DFT results

Within r2SCAN+SOC, hexagonal Mg3Ir2PdIn3 in P-62m is found to have an average DOS within approximately ±0.2 eV of the Fermi level of 0.372 states/eV per atom. Within SOGGA11-X, Mg(Cd)^{0} (site 2 of 2) in orthorhombic Mg3Cd3Zn2O8 in Amm2 (32-atom supercell) is found to have a theoretical largest Eg near the Fermi energy of 4.199 eV and a theoretical E_gap (HOMO-LUMO) of 4.199 eV. Within PBEsol, the (10-10) surface of hexagonal TiFeP in P-62m (5.1 Å slab) is found to have a γ_surf of 2.94 J/m². Within PBEsol, tetragonal Cd4O2TeSe in I-4 is found to have a theoretical energy gap of 0.00 eV.